DFT results

When the (11-20) surface of Co2NiCu (space group P3m1) (7.4 Å film) is calculated with HSE06 (remark: doubtful: it includes the strain energy of another functional's geometry), the surface energy γ is 1.53 J m⁻².
When PdAl(110) surface (space group #198) (d$_{slab}$ = 10.3 Å) is calculated with r2SCAN (remark: doubtful), the D(E) averaged from about 0.2 eV below to about 0.2 eV above E$_{F}$ is 0.408 states/eV per atom.
When Mg2Ge (Fm-3m) is measured, a = 6.392 Å (fluorite type (C1)). We ran r2SCAN on antifluorite Mg$_{2}$Ge (space group #225) and found that its a-axis length is 6.354 angstrom.
When undoped Mg2SiO4 (forsterite, Pnma) is measured, the band gap is 8.7 eV (300 K, normal-incidence specular reflectance). When C substituting for O (site 1 of 4) in Mg2SiO4 (space group Cmc21) (1 in 24) is calculated with HSE06, the calculated width of the largest electronic gap close to E$_{F}$ is 3.182 eV and the calculated ε(lowest unoccupied) − ε(highest occupied) is 2.812 eV.
When neutral La$_{Mg}$ in MgLaGa$_{2}$Al (space group #119) (pure-element reservoirs, 25-atom supercell) is calculated with r2SCAN, the defect formation energy is 1.45 eV.
When Cu$_{Pt}$ in SrPtAl$_{6}$ (space group #123) (1 in every 4 substituted) is calculated with HSE06, the D(E) averaged from about 0.4 eV below to about 0.4 eV above E$_{F}$ is 0.237 states/eV per atom.
When Bi$_{Te}$ (site 1 of 2) in SnPtS$_{3}$Te (space group #8) (1 in every 4 substituted) is calculated with LDA (remark: doubtful: it includes the strain energy of another functional's geometry), the substitutional energy is 0.31 eV.
When Mg$_{2}$Zn$_{3}$Ga$_{4}$(110) surface (space group #69) (d$_{slab}$ = 8.8 Å) is calculated with HSE06 (remark: doubtful: the cells may differ in a second way, such as a distortion that only some of them made, so their differences needn't come from the stated change), the workfunction is 3.94 eV.
We ran AM05 on Bi$_{Te}$ (6-fold site) in La$_{2}$Te$_{3}$MoO$_{12}$ (space group #62) (1 in every 12 substituted) (remark: doubtful: it includes the strain energy of another functional's geometry) and found that its substitutional energy is 1.33 eV.
When La$_{2}$Mn$_{2}$CGe$_{2}$(010) surface (space group #12) (d$_{slab}$ = 10.2 Å) is calculated with PBEsol (remark: doubtful), the surface energy γ is 1.72 J m⁻².
When W$_{Ti}$ in TiMn$_{3}$Ir$_{2}$Al$_{2}$ (space group #115) (1 in every 4 substituted) is calculated with LDA (remark: doubtful), the D(E) averaged from about 0.4 eV below to about 0.4 eV above E$_{F}$ is 0.631 states/eV per atom, the DOS spin polarization near E$_{F}$ is 51.39 %, the total magnetic moment per cell is 6.474 Bohr magnetons and the maximum spin magnetic moment on a single atom is 2.441 Bohr magnetons.
We ran LDA on In2GaTeSe2 (space group Cm) and found that its directional harmonic mean hole mass ⟨1/m$_{h}$*⟩⁻¹ is 0.132 mₑ.
When ZrTiGeSi$_{3}$ (space group #20) is calculated with HSEsol, the D(E) averaged from about 0.4 eV below to about 0.4 eV above E$_{F}$ is 0.301 states/eV per atom.
When Be$_{2}$Zn$_{3}$Se$_{5}$(11-20) surface (space group #160) (d$_{slab}$ = 3.8 Å) is calculated with vdW-DF2, the electron affinity (EA) is 3.69 eV.
When ordered Hf$_{0.5}$Zr$_{0.5}$S$_{2}$ (space group #8) is calculated with optPBE-vdW (remark: doubtful: it includes the strain energy of another functional's geometry), the mixing enthalpy with respect to P63mc ZrS$_{2}$ and P63mc HfS$_{2}$ is 0.713 meV atom⁻¹.
When neutral Ga$_{Zn}$ in Ir$_{2}$ZnGa (space group #123) (simulation box of 32 atoms) is calculated with r2SCAN, the mean outward displacement of first-shell atoms from the defect site is -0.024 angstrom and the largest displacement of a host atom is 0.029 angstrom.